First-principles data

DFT-PBEsol run on single Al adatom on 1L-MoS2 (remark: the same calculation in r2SCAN+rVV10 missed its lab check on barriers; the program warned about an electronic state) finished: adatom migration barrier for hopping in the most favorable direction = 0.243 eV
DFT-PBEsol run on isolated Mo adatom on Ru(0001) under 1.5% biaxial tensile strain (remark: not checked against measurements) finished: adatom migration barrier for hopping in the most favorable direction = 0.580 eV
r2SCAN+rVV10 run on a single Ru adatom on Mo(110) with Zr in a quarter of its top layer (remark: not checked against measurements; the added element's arrangement is assumed) finished: adatom migration barrier for hopping in the most favorable direction = 1.519 eV
DFT-PBEsol run on isolated Ni adatom on Al(111) (remark: the same calculation in r2SCAN+rVV10 missed its lab check on barriers) finished: adatom migration barrier for hopping in the most favorable direction = 0.100 eV, adatom–substrate atom exchange barrier = 0.199 eV
RPBE run on a single Ru adatom on Cu(111) with Zn in a quarter of its top layer (remark: not checked against measurements; the added element's arrangement is assumed) finished: adatom migration barrier for hopping in the most favorable direction = 0.166 eV
RPBE run on a single Ta adatom on W(110) (remark: the same calculation in r2SCAN+rVV10 missed its lab check on barriers) finished: adatom migration barrier for hopping in the most favorable direction = 0.718 eV
r2SCAN+rVV10 run on a single Pt adatom on two layers of pseudomorphic Pt on Ir(111) (remark: not checked against measurements; the added element's arrangement is assumed) finished: adatom migration barrier for hopping in the most favorable direction = 0.272 eV
r2SCAN+rVV10 run on isolated Mo adatom on Co(0001) with 25% Sn in the top layer (remark: not checked against measurements; the adatom is metastable, as it's lower once it enters or rearranges the surface; the added element's arrangement is assumed) finished: adatom migration barrier for hopping in the most favorable direction = 0.903 eV
RPBE run on isolated Ru adatom on Ta(110) with 25% Cr in the top layer (remark: not checked against measurements; the added element's arrangement is assumed) finished: adatom migration barrier for hopping in the most favorable direction = 1.053 eV, adatom–substrate atom exchange barrier = 1.048 eV
r2SCAN+rVV10 run on isolated Gd adatom on Ag(111) (remark: this method missed its lab check on barriers) finished: adatom migration barrier for hopping in the most favorable direction = 0.034 eV
r2SCAN+rVV10 run on single Rh adatom on a pseudomorphic Cu overlayer two atomic layers thick on Rh(111) (remark: not checked against measurements; the program warned about an electronic state; the slab's magnetism may be an artefact; the added element's arrangement is assumed) finished: adatom migration barrier for hopping in the most favorable direction = 0.118 eV, adatom–substrate atom exchange barrier = 0.255 eV
rev-vdW-DF2 run on one adsorbed Ru atom on the bare (10-10) surface of GaN (remark: the same calculation in r2SCAN+rVV10 missed its lab check on barriers) finished: adatom migration barrier for hopping in the most favorable direction = 0.273 eV, adatom migration barrier for hopping in the second most favourable direction = 1.302 eV